{"formula": "La4SnSbSe2", "sg": "P2/m, no. 10", "xc": "r2SCAN meta-GGA", "cell length a [Å]": 7.743, "lattice constant b [Å]": 4.518, "c [Å]": 7.825}
{"formula": "Mg2CuAl", "sg": "P63/mmc, no. 194", "xc": "r2SCAN meta-GGA", "cell length a [Å]": 4.358, "c [Å]": 8.428, "ρ_calc [g/cm3]": 3.333, "average nearest-neighbour interatomic distance [Å]": 2.654, "smallest interatomic separation [Å]": 2.516}
{"formula": "chalcopyrite-type silver iron sulfide", "case": "Pb-for-Ag substitution (PbAg), 1 in every 16 substituted", "xc": "r2SCAN meta-GGA", "cell length a [Å]": 5.678, "c [Å]": 10.42, "average bond length at the dopant site (4 nearest neighbors) [Å]": 2.784, "volume change per atom [%]": 1.094}
{"formula": "ordered In0.5Al0.5P0.5As0.5", "sg": "I212121, no. 24", "xc": "r2SCAN meta-GGA", "cell length a [Å]": 5.787, "lattice constant b [Å]": 5.793, "c [Å]": 11.53}